We ran r2SCAN on YSc2RhIn3Ge2 (Amm2, No. 38) and found that its Re ε_r at 633 nm wavelength is 11 and its imaginary relative permittivity (2nk) at 633 nm is 20.